Simulation summary

formula  space group  case  theory  remark  result
monoclinic HfO2  P21/c  F on O's site next to La on Hf's site, charge -1, spin 1/2, on the O site with 3 Hf at a mean 2.08 Å, about C1 symmetry, nucleus: La with 6 O at 2.22 to 2.43 Å and 1 F at 2.34 Å, part of the defect, 4.23 Å from the atom with the most spin  DFT-HSE06  hardly checked against measurements for such a metal; this charge is never the stable one; the isotropic part lacks core polarization  isotropic ¹³⁹La hyperfine coupling a -0.39 MHz; axial ¹³⁹La hyperfine coupling b (A∥ = a + 2b) 0.14 MHz
reaction Al(acac)Cl* → Al(acac)* + Cl* on RuAl(110)  -  acac: acetylacetonate  non-spin-polarized r²SCAN+rVV10//rev-vdW-DF2 in VASP  the same calculation in rev-vdW-DF2 missed its lab check; these minima needn't be the lowest  forward barrier from the local minimum just before the transition state 0.234 eV; reverse barrier from the local minimum just after the transition state 0.109 eV
Al(iPr-amd)I2 adsorbed on Al/Cu-terminated η2-CuAl(001) (axes b < c < a)  -  iPr-amd: N,N'-diisopropylacetamidinate  RPBE//rev-vdW-DF2  the same calculation in rev-vdW-DF2 missed its lab check; some starts fell apart, so it may be short-lived  adsorption energy (negative if bound) 0.07 eV; formation energy (against Al(s), CH4(g), NH3(g), HI(g) and H2(g)) 5.26 eV
IrH(PF3)4* dissociation into IrH(PF3)3* and PF3* on O-precovered Ir(111) (5.0 O/nm²)  -  1.61 nm² surface supercell  RPBE//rev-vdW-DF2  the saddle is mainly another motion than the bond's breaking; the reactant is unbound in this method, so this means little  activation barrier from the adsorbed reactant 2.02 eV